{"formula": "antipolar orthorhombic Pbca Hf0.5Zr0.5O2 with cation fractions of 3.12% indium and 3.12% tantalum", "case": "relaxed lattice parameters and positions (zero stress), one Hf15Zr15InTaO64 SQS, no configurational averaging", "xc": "r²SCAN+rVV10", "effective coordination number of In": 6.8, "mean bond length of In [Å]": 2.205, "effective coordination number of Hf": 6.8, "mean bond length of Hf [Å]": 2.135, "effective coordination number of Zr": 6.8, "mean bond length of Zr [Å]": 2.147}
{"formula": "In-substituted m-phase HfO2 (P21/c) with an In cation fraction of 6.25% and a compensating O-vacancy fraction of 1.56%", "case": "epitaxial constraint: polar phase (111), biaxial strain 0%, orientation of lowest energy for this phase, 1 SQS, Hf30In2O63", "xc": "r²SCAN+rVV10", "remark": "the monoclinic phase is strongly distorted", "effective coordination number of In": 5.4, "mean bond length of In [Å]": 2.141, "effective coordination number of Hf": 6.2, "mean bond length of Hf [Å]": 2.112, "effective coordination number of O": 3.2, "mean bond length of O [Å]": 2.117}
{"formula": "anatase TiO2:In (2 In replacing Ti, 1 O vacancy, 16-formula-unit cell)", "case": "unstressed, most stable arrangement identified, Pm space group", "xc": "r²SCAN+rVV10", "remark": "not checked against measurements", "effective coordination number of In": 5.2, "largest displacement of In from its ideal site [Å]": 0.14, "largest displacement of O from its ideal site [Å]": 0.62}
{"formula": "monoclinic (P21/c) ZrO2 with In on 6.25% of the cation sites and compensating vacancies on 1.56% of the O sites", "case": "clamped to the polar phase's (001) plane at -2% biaxial strain, in its own lowest orientation, one quasi-random Zr30In2O63 cell", "xc": "r²SCAN+rVV10", "effective coordination number of In": 5.9, "mean bond length of In [Å]": 2.151, "effective coordination number of Zr": 6.6, "mean bond length of Zr [Å]": 2.121, "effective coordination number of O": 3.4, "mean bond length of O [Å]": 2.122}